DFT results

[HSEsol] TiMg4N4 (No. 215), constrained to the Mg4ZrN4 lattice: computed band gap = 3.24 eV
[DFT-LDA] Nb2TaN3 (No. 187), +3% isotropic strain within the (0001) plane: computed band gap = 0.00 eV